DFT results

formula  method  remark  theoretical insulator gap [eV]
amorphous Al0.7Zn0.3O0.98N0.25 on GaN  dielectric-dependent PBE0  a learned potential made the glass  4.80